interstitial Cl in amorphous In-Ga oxide (In:Ga = 1:5), at a site where it rests at charge -1 as a chloride ion, with Cl bonded to Ga at 2.27 Å, Ga at 2.60 Å, Fermi level at the conduction band minimum, against ½Cl2
functional: DD-PBE0
remark: a learned potential made the glass; not checked against measurements; one site in one model
defect formation energy E^f[X^q] for q = -1: -0.70 eV

pristine molybdenum (110) substrate, intact adsorbed Ru(EtCp)2, θ = 0.89 nm⁻²
functional: r2SCAN on r2SCAN+rVV10 geometries
remark: partly dissociated, with a bond stretched by over 18%
WF after adsorption: 3.21 eV

aqueous cleavage of the B-N bond of B(OH)2-NHBH2 (a cluster model of boron nitride) by F⁻, 1 M etchant, 3 more waters treated explicitly, associative channel
functional: PBE0-D3(BJ)/SMD//B3LYP-D4
remark: this method missed its lab check; the change with temperature is unreliable
log10 of the pseudo-first-order Eyring rate constant per bond in s⁻¹ at 80 °C and 1 mol/L etchant: -5.4

gas-phase reaction GaHF2 → GaF2 + H
functional: a collision-limit estimate on CCSD(T)//PBE0-D3(BJ)
remark: not checked against measurements
log10 of the upper limit to the high-pressure-limit rate constant (s⁻¹) at 200 °C: -21.1
log10 of the upper limit to the high-pressure-limit rate constant (s⁻¹) at 300 °C: -14.5
log10 of the upper limit to the high-pressure-limit rate constant (s⁻¹) at 400 °C: -9.9

hydroxyl-terminated MgO(111) slab (13.1 bridging OH/nm²) that has adsorbed 1.1 HF/nm², 0.92 nm^2 surface supercell
functional: HSE06//r2SCAN+rVV10
remark: a rebuilt layer, which a real surface needn't reach
E_VBM − E_vac for the upper half of the slab: -5.00 eV
conduction band minimum of the slab's upper half relative to vacuum: -0.76 eV

hexagonal MoTe2, Al-for-Mo substitution
functional: r2SCAN+rVV10
nearest-neighbor Al-Te distance (charge state -1): 2.73 angstrom
off-center displacement of Al (charge state -1): 0.06 angstrom
nearest-neighbor Al-Te distance (charge state -2): 2.73 angstrom
off-center displacement of Al (charge state -2): 0.09 angstrom

cubic diamond (C), substitutional Ga
functional: r2SCAN with HSE06 band edges
remark: this method missed its lab check on levels
zero-phonon energy for electron capture at a centre of charge 0: 3.98 eV
reorganization energy for electron capture by the q = 0 defect: 0.17 eV
⟨ħω⟩ (e⁻ capture, initial q = 0): 140 meV
lower limit of the Huang-Rhys parameter for electron capture at q = 0: 1.2
configuration-coordinate crossing-point barrier for electron capture by the 0 charge state: 21.87 eV
emission bandwidth at 300 K for electron capture by a center of charge 0: 0.36 eV

SrTiO3 with the perovskite structure, (001) film clamped to the lattice of SrMoO3, space group Ima2
functional: DFT-PBEsol
remark: not checked against measurements
ω_min of the optical phonons at Γ (20-atom cell, nonanalytic term excluded): 45 cm⁻¹
highest zone-centre optical phonon frequency in the 20-atom cell without LO-TO splitting: 810 cm⁻¹

SiH3 adsorbed on bare NiAl(110), coverage 1.08 per nm², intact
functional: rev-vdW-DF2
shortest bond from adsorbate Si to surface Ni: 2.29 angstrom

intermediate in the aqueous oxidation of the Si-H bond of SiH-H on an edge of a ten-atom cage cut from silicon and capped with H, as on a (100) face (a cluster model of silicon) by peracetic acid, 3 further explicit waters, etchant at 1 mol/L, multistep oxidation; at this point: adduct
functional: ωB97M-V/SMD//B3LYP-D4
Wiberg index of the scissile Si–H bond to the leaving group: 0.91
IAO net charge q(Si) of the central atom: 0.47 e
partial charge on the leaving hydrogen from intrinsic atomic orbital analysis: -0.15 e
Wiberg bond order (WBO) of the new silicon–oxygen bond: 0.29

clean, fully strained Si0.75Ge0.25(001)-2×1, lattice-matched in plane to Si (strain −1.0%), reaction SiH3CH3(g) → SiH2CH3* + H* (dissociative adsorption) at the two atoms of one dimer (bare Ge and bare Ge), periodic surface cell, 2.36 nm²
functional: transition-state theory on HSE06-D3(BJ)//r2SCAN+rVV10
remark: r2SCAN+rVV10 missed its lab check on barriers; one random arrangement of the alloy
log₁₀ of the rate of crossing the barrier from the gas, per free site, in s⁻¹, at p = 1 Torr and T = 400 °C: 1.3
log₁₀ of the rate of crossing the barrier from the gas, per free site, in s⁻¹, at p = 1 Torr and T = 600 °C: 1.6
log₁₀ of the rate of crossing the barrier from the gas, per free site, in s⁻¹, at p = 1 Torr and T = 800 °C: 1.7
log₁₀ of the rate of crossing the barrier from the gas, per free site, in s⁻¹, at p = 1 Torr and T = 1000 °C: 1.9
log10 of the rate constant in s⁻¹ from the adsorbed state at 400 °C: 7.3
log10 of the rate constant in s⁻¹ from the adsorbed state at 600 °C: 8.5

reaction IrCl3* + Si* → IrCl2* + SiCl* on Si-terminated IrSi(011) (axes b < a < c)
functional: r2SCAN+rVV10//rev-vdW-DF2
remark: the same calculation in rev-vdW-DF2 missed its lab check; a bond is so stretched that an adsorbate may be little more than its pieces; the surface itself rearranges; a lower path, on which other bonds change too, may exist; the path may not begin at the reactant's pose
energy barrier measured from the isolated adsorbed reactants: 0.46 eV

amorphous In-Ga-Zn oxide (In:Ga:Zn = 5:1:3), In atom (neighbours O at 2.05, 2.10, 2.10, 2.15 and 2.17 Å; nearest metal Ga at 3.00 Å), defect-free, quenched sample 3
functional: LAK ΔSCF on r2SCAN geometries
remark: not checked against measurements; a learned potential made the glass
In 3d core-level binding energy shift relative to the In average in the defect-free film: -0.17 eV

AlAs, K at an interstitial site
functional: DD-RSH-CAM
nearest-neighbor K-Al distance (charge state +1): 2.70 angstrom

wurtzite AlN alloyed with Ca and Zr at 16.7% and 16.7% of the cation sites, respectively, relaxed lattice parameters and positions (zero stress), one Al32Ca8Zr8N48 SQS, no configurational averaging
functional: r2SCAN+rVV10
average Bader charge per Al atom: 2.48 e
average Bader charge per Ca atom: 1.43 e
average Bader charge per Zr atom: 2.27 e
average Bader charge per N atom: -2.27 e

amorphous In-Ga-Zn oxide (In:Ga:Zn = 2:1:2), O atom (bonded to 2 In, 1 Ga and 1 Zn; 3.27 Å from the defect) at an O vacancy (charge +2; the missing O was bonded to 3 In and 1 Zn; nearest metals In at 2.1 Å, Zn at 2.1 Å, In at 2.3 Å, In at 2.7 Å and In at 3.3 Å)
functional: LAK on r2SCAN geometries
remark: such values missed their lab check; a learned potential made the glass; the sign means little, as η is near 1
C_Q(¹⁷O): -1.33 MHz